DFT results

We ran r2SCAN meta-GGA on Ru6Co6Cu3Ni (Fmm2, orthorhombic) and found that its net magnetization is 1.0 Bohr magnetons per atom. We ran GGA-PBEsol on Y9Sn3PTe5 (C2, monoclinic) (dopants close together) (remark: doubtful: the reference from which the result counts may be unsound) and found that its defect pairing energy (negative when pairing is favourable) is 0.012 eV. We ran HSE06 hybrid DFT on a neutral Ga interstitial in Ga2AlPAs2 (C2) (48-atom cell, from the pure elements) (remark: doubtful: it includes the strain energy of another functional's geometry) and found that its formation enthalpy is 3.8 eV. When the iridium monosilicide (0 1 0) surface (P21/c, monoclinic) (20.5 Å thick) is calculated with GGA-PBEsol, the γ_surf is 2.3 J m⁻². When BaIrNiAs2 (I-4m2) is calculated with PBEsol+DMFT, the maximum PM-phase persistent d-shell moment is 0.149 Bohr magnetons and the largest instantaneous d-shell magnetic moment is 1.006 Bohr magnetons. When TiNb5Ge2 (Amm2, orthorhombic) is calculated with GGA-PBEsol, the DOS near EF (about ±0.4 eV) is 0.756 states/eV per atom, the largest normal-mode wavenumber at the simulation cell's Brillouin-zone center is 265.6 cm⁻¹ and the ΔH_mix relative to Ti3Ge (Cmcm) and Nb3Ge (Cmcm) is 23.03 meV per atom. When the LaZnAl (1 1 0) surface (C2/m, monoclinic) (15.8 Å thick) is calculated with r2SCAN+SOC (remark: doubtful: it includes the strain energy of another functional's geometry), the γ_surf is 1.3 J m⁻². We ran GGA-PBEsol on the (100) surface of La4HfAs5 (I4) (14.1 Å film) and found that its work function Φ is 3.4 eV. We ran GGA-PBEsol on CrSbSe (P213, cubic) and found that its largest atomic spin magnetic moment is 2.891 Bohr magnetons. We ran HSE06 hybrid DFT on the Zr4CoPt (1 0 1) surface (P4/mcc, tetragonal) (4.1 Å thick) and found that its DOS near EF (about ±0.2 eV) is 0.885 states/eV per atom. We ran HSE06 hybrid DFT on Cr at the vanadium position (Cr_V) in BaVS2O8 (R-3, rhombohedral) (substitution level 1/4) (remark: doubtful) and found that its theoretical widest DOS gap near the Fermi level EF is 3.562 eV. We ran MACE-MPA-0 (machine-learned potential) on a neutral Ge vacancy defect (VGe) (9-fold site) in ZrRh6Ge4 (P-6m2, hexagonal) (33 atoms per supercell, pure elements as reference) and found that its formation enthalpy is 3.1 eV. We ran GGA-PBEsol on a neutral Rh vacancy (5-fold site) in LaRh2P2 (I4/mmm) (30-atom cell) and found that its DOS near EF (about ±0.4 eV) is 0.420 states/eV per atom. When the Ag7Cu3 (0 1 0) surface (Amm2, orthorhombic) (7.9 Å thick) is calculated with r2SCAN meta-GGA, the DOS near EF (about ±0.2 eV) is 0.255 states/eV per atom. We ran GGA-PBEsol on the Y6MnSn2 (10-10) surface (P-62m, hexagonal) (7.0 Å thick) and found that its work function Φ is 3.2 eV. We ran r2SCAN+D3(BJ)-ATM on a neutral Al vacancy in Ag5Al (P4/mmm) (24-atom cell) (remark: doubtful) and found that its DOS near EF (about ±0.4 eV) is 0.299 states/eV per atom. When HfC (P63/mmc) is calculated with r2SCAN meta-GGA, the DOS near EF (about ±0.4 eV) is 0.191 states/eV per atom. When Zr2VCo3 (R-3m, rhombohedral) is calculated with HSE12s, the mean atomic volume is 14 A^3/atom. When the TaMn2Si (1 1 0) surface (Fm-3m, cubic) (8.2 Å thick) is calculated with GGA-PBEsol, the γ_surf is 2.7 J m⁻². We ran GGA-PBEsol on the Hf2MnRh (1 1 0) surface (Fm-3m, cubic) (11.2 Å thick) and found that its mean nearest-neighbor separation is 2.708 Å, its film thickness t from the outermost nuclear positions is 9.061 Å and its closest atom–atom distance is 2.638 Å. When the MgGa (1 1 0) surface (Cmcm, orthorhombic) (11.0 Å thick) is calculated with r2SCAN meta-GGA (remark: doubtful), the DOS near EF (about ±0.2 eV) is 0.246 states/eV per atom. When GdLa2O3 (P-3m1) is calculated with r2SCAN meta-GGA, the lowest q = 0 optical phonon frequency ν_opt (minus sign if imaginary) is 92.76 cm⁻¹. We ran r2SCAN meta-GGA on MoMnGaC (P-3m1, trigonal) and found that its E_f is -0.2 eV/atom. We ran r2SCAN+rVV10 on the NbCoSi (0 0 1) surface (P4/nmm, tetragonal) (18.5 Å thick) and found that its work function Φ is 3.4 eV.